formula & symmetry & case & method & remark & result \\
\hline
diamond-cubic Ge & Fd-3m & In on Ge's site next to Si on Ge's site, at the measured lattice, charge -1, C3v symmetry, local vibrational mode: the 2nd highest of 2, mainly a stretch of In-Si & GGA-PBEsol & - & harmonic frequency calculated in the 64-atom host supercell with one k-point 357 cm^-1 \\
HO$_{2}$⁻ (O-O intact) cleavage of the Ti-N bond of Ti(OH)$_{3}$-NHTi(OH)$_{3}$ in aqueous solution, a cluster model of the oxidised surface of Ti nitride & - & 3 additional explicit H₂O, etchant at 1 mol L⁻¹, path starting with binding of the new group at the metal center & ωB97M-V/SMD//B3LYP-D4 & this method missed its lab check; the change with temperature is unreliable; the metal has fewer neighbors than in many solids, so may react far more easily than its film; the metal may hold too few waters; ωB97M-V's barriers on metals are below measured ones; forms with a further bridge, which can be much lower, were left out & effective activation Gibbs energy at 80 °C (maximum rise above the lowest preceding minimum, reactants included) 24.0 kJ/mol; log10(k$_{Eyring}$/s⁻¹) per bond at 80 °C with 1 mol/L etchant 9.3 \\